Calculated properties

[DFT-PBEsol] La2YScO6 in P1: polycrystalline shear wave velocity = 3.024 km s⁻¹, Debye temperature from elastic wave velocities = 406.5 K
[PET-OMAD-S (machine-learned potential)] CuAgCdSiS2Te2 in C2: polycrystalline shear wave velocity = 1.799 km s⁻¹, Debye temperature from elastic wave velocities = 208.4 K
[PET-OMAD-S (machine-learned potential)] Sc6SnSi2Te3 in C2/m: polycrystalline shear wave velocity = 2.870 km s⁻¹, Debye temperature from elastic wave velocities = 333.4 K
[DFT-PBEsol] Sc3TlIn2Te6 in C2/m: polycrystalline shear wave velocity = 1.961 km s⁻¹, Debye temperature from elastic wave velocities = 209.8 K
[DFT-PBEsol] TaCu2 in Fmmm (remark: doubtful: it relaxed to a cell whose proportions differ from the given one's by over 8%): polycrystalline shear wave velocity = 2.024 km s⁻¹, Debye temperature from elastic wave velocities = 285.5 K
[MACE-MPA-0 (machine-learned potential)] CoNi2Si3P6 in C2: polycrystalline shear wave velocity = 2.540 km s⁻¹, Debye temperature from elastic wave velocities = 333.6 K
[Stillinger-Weber (force field)] CdHg3SeS2Te in Cm: polycrystalline shear wave velocity = 1.738 km s⁻¹, Debye temperature from elastic wave velocities = 191.4 K
[DFT (LDA)] GaAlBP3 in P3m1: polycrystalline shear wave velocity = 4.330 km s⁻¹, Debye temperature from elastic wave velocities = 555.8 K